Calculated properties

Compound; Symmetry; Method; Remark; Electron effective mass m* [m_0]
Al3GaAsSb3; Pmm2, No. 25; r2SCAN; doubtful; 0.17
Hf2GeN4; P-3m1, No. 164; PBEsol; -; 0.23
CuCNO; P63mc; r2SCAN; -; 0.65
Rb2CsNbS4; I-42m; SG4; -; 1.11
SrCaMgP2; Cmc21, No. 36; r²SCAN+D3(BJ)-ATM; -; 0.37
TiGe2O6; P-31m, No. 162; LDA; -; 1.11
In4AlSb3As2; Imm2; TASK; -; 0.05
LiZnSbO4; I-4, No. 82; AM05; -; 0.42
LiHg2TlSe3S; Cm, No. 8; r2SCAN; -; 0.08
Sr3SbBr3; Pm-3m, No. 221; HISS; -; 0.40
AlGaTe3; Cc, No. 9; PBEsol; -; 0.28
Ba2AuAs; R3m, No. 160; PBEsol; -; 0.37
CaLuNO; Pmma, No. 51; PBEsol; -; 0.34
NaTlS; P3m1, No. 156; HSE06; -; 0.24
Mg4Bi2O; I4/mmm, No. 139; HSE06; doubtful: the gap is so narrow that the bands may be inverted; 0.22
ordered Cs0.25K0.75H; I4/mmm, No. 139; WC; -; 0.52
Hf3SSe5; P31m, No. 157; MS1; -; 0.49
CsRbTeSe; P3m1, No. 156; N12-SX; -; 0.35
HfHgS2; P3m1, No. 156; r2SCAN; -; 0.48
LaBN2; R-3m, No. 166; MS2; -; 0.49
Li2LaBiSe3S; Pm, No. 6; PBEsol; -; 0.35
Rb2PbZn2S4; C2/m, No. 12; PBEsol; -; 0.48
RuAsP; Pmn21, No. 31; BEEF-vdW; -; 0.74
CsRbTeF6; P3; r2SCAN; doubtful: two programs disagree under PBEsol; 3.14